DFT results

Task: estimate the r²SCAN result for orthorhombic WMnB in Cmcm.
Answer: bulk modulus B_0 196 GPa

Q: What does r2SCAN+rVV10 give for tetragonal Ag₂₂Cd₁₄Zn₈S₉ in P4̄m2?
A: The modulus of rigidity is 29 GPa and the E is 79 GPa.

Q: What does r2SCAN+rVV10 give for triclinic FeRh₇Bi₁₆ in P1?
A: The net magnetization is 0.00 Bohr magnetons per atom.

Task: estimate the HSE result for perovskite gadolinium scandate.
Answer: theoretical band gap E_g 6.18 eV

Q: What does HSE give for CuMn2(PO4)3 in P-1?
A: The theoretical E_g^dir is 2.32 eV, the density is 3.62 g/cm3 and the energy relative to competing phases is 64 meV atom⁻¹.

Q: What does r²SCAN give for tetragonal LiSc₃Ga₂H₄ in P4/mmm?
A: The net magnetization is 0.00 Bohr magnetons per atom.

Q: What does r2SCAN+rVV10 give for tetragonal Ca₄PbTe₅ in I4/m?
A: The density is 5.13 g/cm3, the energy relative to competing phases is 10 meV atom⁻¹ and the atomisation energy per atom is 4.08 eV/atom.

Task: estimate the r2SCAN0 result for triclinic NaLi₂Ti₃H₃F₁₈ in P1.
Answer: E_form -3.19 eV/atom

Task: estimate the r²SCAN result for monoclinic AlB₈ in C2/m.
Answer: density 2.64 g/cm3, energy relative to competing phases 7 meV atom⁻¹, atomisation energy per atom 5.94 eV/atom and total DOS at the Fermi energy 0.03 per eV per atom

Task: estimate the r²SCAN result for the (211) surface plane of tetragonal Mn₂RuO₆ in P4₂/mnm.
Answer: surface energy 1.63 J/m^2

Task: estimate the r²SCAN result for the (10-10) surface of NiAs-type CrTe in P63/mmc.
Answer: work function φ 4.70 eV

Task: estimate the r2SCAN+rVV10 result for orthorhombic ScAlSe₃ in Cmc2₁ (no spin).
Answer: E_form -1.48 eV/atom

Q: What does r²SCAN give for monoclinic CuAl₃O₅ in C2/m?
A: The density is 4.38 g/cm3, the energy relative to competing phases is 77 meV atom⁻¹ and the atomisation energy per atom is 5.99 eV/atom.

Q: What does r²SCAN give for monoclinic BaZnSbTe₄ in P2₁/m?
A: The average volume per atom is 34.3 Å³/atom.

Task: estimate the r2SCAN+rVV10 result for rhombohedral ZnAl₂SnO₆ in R3.
Answer: net magnetization 0.00 Bohr magnetons per atom

Task: estimate the r²SCAN result for monoclinic LuIrO₄ in P2/c.
Answer: maximum local magnetic moment 0.71 μ_B, magnetic polarization J 0.00 T, magnitude of the spin polarization at the Fermi level 0.00 % and energetic preference for ferromagnetism over the lowest-lying alternative ordering -31 meV per magnetic atom

Q: What does r²SCAN give for tetragonal ScNbCu₂Al₂ in I4̄2d?
A: The net magnetization is 0.00 Bohr magnetons per atom.

Task: estimate the r²SCAN result for LaTi2N3 in I4/mmm.
Answer: average volume per atom 13.0 Å³/atom

Q: What does r2SCAN+rVV10 give for cubic GdBi₃O₆ in Ia3̄?
A: The average volume per atom is 16.6 Å³/atom.

Task: estimate the r²SCAN result for Ge2VN4 in P63/mmc.
Answer: E_form -0.39 eV/atom

Task: estimate the r2SCAN+U result for La2CuFeO6 in Pmn21.
Answer: E_form -2.57 eV/atom

Task: estimate the r²SCAN result for monoclinic Cr₃Te₄.
Answer: E_form -0.46 eV/atom

Task: estimate the r²SCAN result for cubic Li₁₁RhGa₄ in P4̄3m.
Answer: density 3.11 g/cm3, atomisation energy per atom 2.43 eV/atom and total DOS at the Fermi energy 0.405 per eV per atom

Task: estimate the r²SCAN result for triclinic Co₃GaGe₃ in P1̄ (remark: the magnetic order is undecided).
Answer: maximum local magnetic moment 0.47 μ_B, magnetic polarization J 0.00 T, magnitude of the spin polarization at the Fermi level 0.00 % and energetic preference for ferromagnetism over the lowest-lying alternative ordering -2 meV per magnetic atom

Q: What does r2SCAN+U+rVV10 give for monoclinic MnFeO₂(OH) in C2/c?
A: The average volume per atom is 9.9 Å³/atom.

Task: estimate the r2SCAN+U result for monoclinic SrV₂O₅ in C2/c.
Answer: bulk modulus B_0 105 GPa

Q: What does r2SCAN+rVV10 give for Pb2BiInTeSe3 in Pmmm?
A: The E_form is -0.45 eV/atom.

Task: estimate the r²SCAN result for tetragonal CaMg₃Nb₅ in P4/nmm.
Answer: E_form 0.01 eV/atom

Q: What does r2SCAN+U give for LiBeTiF7 in R3?
A: The bulk modulus B_0 is 15 GPa.

Task: estimate the r²SCAN result for orthorhombic MgFeRu in Imma.
Answer: density 6.60 g/cm3, energy relative to competing phases 141 meV atom⁻¹, atomisation energy per atom 4.16 eV/atom and total DOS at the Fermi energy 0.69 per eV per atom

Task: estimate the r2SCAN fit to orders result for tetragonal NdMnSbO in P4/nmm (transition: Néel).
Answer: Curie–Weiss temperature Θ_CW from exchange parameters fitted to magnetic orderings -1724 K

Q: What does r²SCAN give for the (111) surface plane of Heusler Ru₂MnGa in Fm3̄m?
A: The surface energy is 2.83 J/m^2.